Task: estimate the GLLB-SC result for Ga2SiSe (No. 122).
Answer: electron effective mass 0.20 m_e

Task: estimate the DFT-r2SCAN result for In4AlPAs4 (I-4m2).
Answer: electron effective mass 0.05 m_e

Task: estimate the DFT-PBEsol result for Cu4Al2InBS8 (No. 5).
Answer: electron effective mass 0.21 m_e

Task: estimate the DFT-PBEsol result for KGaH2 (No. 63).
Answer: electron effective mass 0.13 m_e

Task: estimate the OFR2 result for SrAc2S2H4 (No. 139).
Answer: electron effective mass 0.84 m_e

Q: What does HISS+SOC give for ordered HfS0.5Se1.5 (No. 10)?
A: The electron effective mass is 0.48 m_e.

Q: What does MS-PBEl give for Cs4CuAgAs2 (No. 12) (remark: doubtful)?
A: The electron effective mass is 0.38 m_e.

Task: estimate the HSEsol result for an ultrathin sheet of MgI2 (No. 156) (2 layers).
Answer: electron effective mass 0.38 m_e